[DFT (LDA)] Cl2 F4 K1 Rb1 Ti1 (Cm) (remark: doubtful): electron effective mass m* = 5.48 m₀
[DFT-PBEsol] CaAg3B (P-6m2): calculated energy band gap = 0.00 eV
[DD-RSH-CAM] Br4 Rb2 Se1 (I4/mmm), biaxially strained by +2% in the (110) plane, cell otherwise fixed: calculated minimum direct band gap = 4.537 eV
[hybrid DFT (HSE06)] Ga1 N1 Zr2 (R-3m): volume = 16.0 Å³/atom